Simulation summary

the aqueous cleavage of the Al-N bond of AlCl2(H2O)-NHAl(OH)2(H2O) (a cluster model of AlN) by F⁻, 3 further explicit waters, etchant at 1 mol/L, a path on which the metal first binds the new group by LC-ωPBE-D3(BJ)/SMD//B3LYP-D4 (remark: this method missed its lab check; the metal has fewer neighbors than in many solids, so may react far more easily than its film; the metal may hold too few waters; ωB97M-V's barriers on metals are below measured ones; forms with a further bridge, which can be much lower, were left out) -> Gibbs energy barrier at 25 °C (largest rise from the reactants or any minimum reached first) 59.8 kJ/mol, log10 of the Eyring rate per bond in s⁻¹ (25 °C, 1 mol/L of etchant) 2.3
the aqueous cleavage of the In-O bond of In(OH)2(H2O)-OSn(OH)3 (a cluster model of an oxide of In, Ga, Zn or Sn, such as IGZO or ITO) by H2O2 (keeping its O-O bond), 3 further explicit waters, etchant at 1 mol/L, a path on which the metal first binds the new group by ωB97M-V/SMD//B3LYP-D4 (remark: this method missed its lab check; the metal has fewer neighbors than in many solids, so may react far more easily than its film; the metal may hold too few waters; ωB97M-V's barriers on metals are below measured ones; forms with a further bridge, which can be much lower, were left out) -> Gibbs energy barrier at 25 °C (largest rise from the reactants or any minimum reached first) 52.2 kJ/mol, log10 of the Eyring rate per bond in s⁻¹ (25 °C, 1 mol/L of etchant) 3.6